Task: estimate the r2SCAN+rVV10 result for a cubic hafnium oxide (111)/single-layer molybdenum ditelluride junction (remark: it rests on a soft mode; an idealized interface; this method failed its lab check).
Answer: relaxed-ion inverse interface capacitance 4.9 m²/F and relaxed-ion EOT penalty 1.7 angstrom

Q: What does r2SCAN+rVV10 give for a cubic barium zirconate (100)/rutile-type ruthenium dioxide (100) junction (remark: it rests on a soft mode; an idealized interface; this method failed its lab check)?
A: The relaxed-ion inverse interface capacitance is 0.1 m²/F and the relaxed-ion EOT penalty is 0.0 angstrom.